Computed values

bare W(110), ordered monolayer of the phosphonic acid C2H7O3P (R-PO(OH)2 → RPO3H* + ½ H2, R = ethyl), 4.72 molecules per nm², 1 per cell / rev-vdW-DF2 (remark: this kind of calculation missed its lab check) / monolayer thickness (top atom of the uncoated surface to top atom of the molecules, excluding H): 5.0 Å
clean α-Al2O3(0001) surface, ordered monolayer of the alcohol C18H38O (R-OH → RO* + H*, R = octadecyl, H* on a surface anion), packing density 3.41 molecules/nm², 2 per supercell / rev-vdW-DF2 (remark: this kind of calculation missed its lab check) / monolayer thickness (top atom of the uncoated surface to top atom of the molecules, excluding H): 15.1 Å
bare anatase TiO2(101), ordered monolayer of the thiol C8H18S (R-SH → RS* + H*, R = octyl, H* on a surface anion), 3.45 molecules per nm², 2 per cell / rev-vdW-DF2 (remark: this kind of calculation missed its lab check; protons moved, so the layer isn't quite the equation's product) / monolayer thickness (top atom of the uncoated surface to top atom of the molecules, excluding H): 8.1 Å
adsorbate-free Co(0001) surface, ordered monolayer of the carboxylic acid C3H6O2 (R-COOH → RCOO* + ½ H2, R = ethyl), packing density 4.76 molecules/nm², 1 per supercell / rev-vdW-DF2 (remark: this kind of calculation missed its lab check) / monolayer thickness (top atom of the uncoated surface to top atom of the molecules, excluding H): 4.5 Å